DFT results

When the reaction Si3H8(g) → Si3H7* + H* (dissociative adsorption) at the two atoms of one dimer (bare Si and bare Si) on (2×1)-reconstructed Si(001) slab with the remaining surface sites capped by H atoms (2.36 nm² cell) is calculated with HSE06-D3(BJ)//r²SCAN+rVV10 (remark: r2SCAN+rVV10 missed its lab check on barriers), the reaction barrier with respect to the adsorbed initial state is 0.11 eV, the saddle-point energy relative to the reactant asymptote is -0.78 eV, the E_a,rev is 2.09 eV and the overall energy barrier (largest rise from any state to a subsequent one) is 0.11 eV. When the etch step (*O)3SiF + HCl(g) → (*O)2SiClF + *OH (HCl breaking the Si-O back bond) on amorphous SiO2 surface bearing 4.1 OH per square nanometre (at a site where one Si atom starts bonded to F at 1.59, O at 1.60, O at 1.63, O at 1.63 Å, 1.45 nm² cell) is calculated with HSE06-D3(BJ)//r²SCAN+rVV10 (remark: r2SCAN+rVV10 missed its lab check on barriers; one patch of a glass that a learned potential made; one site of one small amorphous model; the reference surface relaxed to a lower form; the surface is metastable, as it has a lower form), the energy barrier from the adsorbed state is 1.44 eV, the saddle-point energy relative to the separated reactants is 0.98 eV and the reverse reaction barrier is 1.53 eV. When the ligand transfer F* + SiCl4 → Cl* + SiFCl3, which hands Cl to a top Si atom (originally bonded to 3 N and 1 F) on β-Si3N4(0001) surface terminated with 6.0 F and 6.0 NH per nm² (1.50 nm² cell) is calculated with r²SCAN+rVV10 (remark: this method missed its lab check on barriers), the energy barrier from the adsorbed state is 2.39 eV, the saddle-point energy relative to the separated reactants is 2.01 eV, the E_a,rev (from the adsorbed products) is 2.33 eV and the overall activation energy with desorption included, taken as the largest climb from any state to a later one is 2.39 eV.